compound	space group	theory	remark	ΔHf [eV per atom]
ScPd2In2	#164	PET-OMAD-S (machine-learned potential)	-	-0.7
YInSe2	#160	MACE-MPA-0 (machine-learned potential)	-	-1.3
Mg4Rh3Cu	#139	DFT (PBEsol)	-	-0.4
ordered Sn0.75Si0.25Se2	#21	MACE-MPA-0 (machine-learned potential)	-	-0.1
KFeO3	R-3m	SCAN+rVV10	doubtful: it includes the strain energy of another functional's geometry	-1.4
NaCuTiF6	#149	MS1	-	-2.7
ordered Ba0.5Sr0.5IrO3	#156	rVV10	-	-1.8
ordered Mg0.5Hg0.5PbSe2	#121	DFT-LDA	-	-0.5
LiBa3SrB3N6	#166	PET-OMAD-S (machine-learned potential)	-	-1.1
Sn2HgO2Cl2	#12	DFT (PBEsol)	-	-1.0
ZrVO4	C2/m	TM	doubtful: it includes the strain energy of another functional's geometry	-2.9
Na2MoCl2F4	#12	DFT-LDA	doubtful: it includes the strain energy of another functional's geometry	-2.6
VFeMnGeN	Fmmm	SevenNet-0 (machine-learned potential)	-	-0.4
HfSbTe	#71	HSE06 hybrid DFT	doubtful: it includes the strain energy of another functional's geometry	-0.8
RuNi2Al3	#123	PET-OMat-S (machine-learned potential)	-	-0.7
ordered Hf2Mo0.5W0.5Si2	#83	DFT (PBEsol)	-	-0.8